{"compound": "trigonal Ni9Pt4SiTe25", "space_group": "P3", "method": "r²SCAN", "formation energy [eV per atom]": -0.27}
{"compound": "monoclinic RbY5Te14", "space_group": "C2/c", "method": "r2SCAN+rVV10", "volume per atom [Å³ per atom]": 32.6}
{"compound": "Ti3Te2O12", "space_group": "P312", "method": "DD-r2SCANH with spin-orbit coupling", "calculated energy band gap [eV]": 4.35}
{"compound": "monoclinic Bi2Si2O7(0 1 0) slab", "space_group": "C2/m", "method": "r²SCAN", "E_surf [J/m²]": 0.47}
{"compound": "hexagonal Ca2Sm3Pt3", "space_group": "P63/mcm", "method": "r²SCAN", "volume per atom [Å³ per atom]": 24.7}
{"compound": "rhombohedral ScTiP2(10-14) slab", "space_group": "R-3m", "system": "slab: large", "method": "RPBE", "E_ads(H) from RPBE [eV]": 0.69, "DFT-RPBE CO adsorption energy [eV]": -0.57, "RPBE-calculated ΔE_ads(H) − ΔE_ads(CO) [eV]": 1.26}
{"compound": "tetragonal Ga4GeSb2Te", "space_group": "I-42m", "method": "derived from HSE06, and from the study of doping limits (r2SCAN+rVV10, against HSE06's band edges)", "doping-limit window width [eV]": 0.39}
{"compound": "orthorhombic Cs2RuRh3Sb4", "space_group": "C222", "method": "PBEsol", "formation energy [eV per atom]": -0.41}